Computed values

compound, symmetry, system, method, remark, result
Ag2HgGeO4, Fmm2, -, r²SCAN, -, magnetic moment per atom 0.00 μB/atom
SrCu2O2 (strontium copper oxide), I4_1/amd, -, HSEsol, -, heat of formation -1.49 eV/atom
In2V2O7, C2/m, -, r²SCAN+U, -, "mean free path at which the normalized cumulative κph reaches 0.5 at 300 K in r²SCAN+U BTE calculations 27.4 nm; 4-phonon to total scattering rate ratio τ_4ph⁻¹/τ_tot⁻¹ for heat-carrying modes (phonon BTE, r2SCAN+U, 300 K) 7.5 %; κL/κL,bulk for 50 nm grains at 300 K (r2SCAN+U) 64.2 %"
Ni15Ti4O24 (nickel titanium oxide), P-3m1, -, r²SCAN+U, without scattering by spins, lattice thermal conductivity along the a axis at 300 K from the Boltzmann transport equation with r2SCAN+U 15.81 W/m·K; b-axis lattice thermal conductivity κl at T = 300 K from Boltzmann transport theory at the r²SCAN+U level 15.81 W/m·K; c-axis lattice thermal conductivity at 300 K from the Boltzmann transport equation with r2SCAN+U 14.69 W/m·K; largest principal value of the r2SCAN+U BTE lattice thermal conductivity tensor at 300 K 15.81 W/m·K; directionally averaged isotopically pure lattice thermal conductivity κ_lat at 300 K from the Boltzmann transport equation with r²SCAN+U 15.81 W/m·K
V8Ga intermetallic, I4/mmm, -, r²SCAN, -, atomic volume 13.6 Å^3/atom
KLa2NbO6 (potassium lanthanum niobium oxide), P2_1/c, (110) slab, r²SCAN, -, ionization potential 4.47 eV
Ti2NbBi, P42/mmc, (110) surface, r²SCAN, -, γ_surf 1.46 J/m²
tetraindium tritelluride, Pnnm, -, AMSET (on r²SCAN's bands), -, photodiode electron mobility μn 296.4 cm2/V·s; hole drift mobility in the photodiode 204.7 cm2/V·s
stannite CdCu2SiTe4, I-42m, -, r²SCAN, -, LTC in the direction of easiest heat flow at 300 K from the phonon Boltzmann equation at the r2SCAN level 5.32 W/m·K
HfTa2Te6 (hafnium tantalum telluride), C2/m, -, G0W0 from r²SCAN, -, reduction in band dispersion at EF by G₀W₀ corrections to r²SCAN -3 %; occupied quasiparticle bandwidth from one-shot GW on r2SCAN 6.11 eV; Z(EF) from r2SCAN-based G0W0 0.678
YRh2Si, P63/mmc, -, PBEsol, -, atomic volume 16.2 Å^3/atom
aluminum tetraoxycarbide, Cmc2_1, -, r²SCAN+rVV10, with a line 77% as strong at 831 cm⁻¹, position of the strongest Raman peak between 700 and 1400 cm⁻¹ 715 cm^-1